Computed values

RPBE gives intergranular diffusion of Rh_i along the (112)[1-10] symmetric tilt CSL boundary (Σ = 3) in the CsCl-type phase of RhAl (remark: not checked against measurements) an energy change on moving the defect from bulk RhAl to the boundary (negative if energetically favourable) of -2.42 eV.